DFT results

According to r²SCAN+rVV10, Co₃Cu₂AgSb₆ in R3̄ has a mean atomic volume of 18 Å^3/atom.